DFT results

Compound; Case; Theory; Remark; Result
a-SiO₂ with a surface OH coverage of 4.1 per nm²; "reaction O-H* + Ru(EtCp)(dmpd) → O-Ru(EtCp)* + Hdmpd (Ru(EtCp)(dmpd) = (2,4-dimethylpentadienyl)(ethylcyclopentadienyl)ruthenium) at a full inhibitor layer of (dimethylamino)trimethylsilane (bound by SiMe3(NMe2) + H* → SiC3H9* + C2H7N; 2.8 per nm²), less one molecule per cell,, simulation cell cross-section 1.45 nm²"; rev-vdW-DF2//r²SCAN+rVV10; "not checked against measurements; one patch of a glass that a learned potential made; the slab has a lower form; the top may be a constrained point on the way into the layer"; "transition-state energy (relative to the separated reactants) 1.21 eV; shift of the transition-state energy by the inhibitor (inhibited less uninhibited surface, each at its best site) 1.72 eV"
clean W(110) surface; "reaction Mo(C6H6)2 → C12H11Mo* + H* (by C-H scission) at a full inhibitor layer of acetic acid (bound by AcOH → C2H3O2* + ½ H2; 7.4 per nm²), less one molecule per cell,, simulation cell cross-section 1.48 nm²"; rev-vdW-DF2//r²SCAN+rVV10; "not checked against measurements; a higher saddle may lie on the way; a lower path may exist; a spectator ligand has slipped on or left its metal; a structure isn't fully relaxed"; "transition-state energy (relative to the separated reactants) 4.24 eV; shift of the transition-state energy by the inhibitor (inhibited less uninhibited surface, each at its best site) 7.44 eV"
clean Ru(0001) surface; "reaction [C5H14NSi]* + HfCp(OMe)3 → OMe* + [C5H14NSi]Hf(C5H5)(OMe)2* (HfCp(OMe)3 = (cyclopentadienyl)trimethoxohafnium) at a full inhibitor layer of (dimethylamino)trimethylsilane (bound by SiMe3(NMe2) → SiC5H14N* + ½ H2; 1.9 per nm²), simulation cell cross-section 1.57 nm²"; rev-vdW-DF2//r²SCAN+rVV10; "not checked against measurements; an unconfirmed saddle"; "transition-state energy (relative to the separated reactants) 1.75 eV; activation barrier (from the adsorbed state) 1.96 eV"
amorphous Si₃N₄ film surface with NH₂ and NH site densities of 4.3 and 4.3 nm⁻², respectively; "reaction [C2H3O2]* + MoCl5 → Cl* + [C2H3O2]MoCl4 at a full inhibitor layer of acetic acid (bound by AcOH + NH2* → C2H3O2* + NH3; 4.3 per nm²), simulation cell cross-section 1.16 nm²"; optB88-vdW//r²SCAN+rVV10; "not checked against measurements; an unconfirmed saddle; its edge-sharing tetrahedra may be unusually reactive; one patch of a glass that a learned potential made; the slab has a lower form"; "transition-state energy (relative to the separated reactants) 0.96 eV; activation barrier (from the adsorbed state) 1.85 eV"